| Formula | Space group | Case | Functional | Remark | (2−/3−) charge transition level above the VBM [eV] |
|---|---|---|---|---|---|
| Al7BN8 | Cm, no. 8 | Pd replacing Al, an ordered alloy, on the 4b site with 4 N neighbours at a mean 1.90 Å | G0W0@r²SCAN + r²SCAN relaxation energies | less sure for a partly filled d or f shell; an unsure finite-size correction; the host's gap may be too narrow; not converged with the cell's size; not checked against measurements | 3.95 |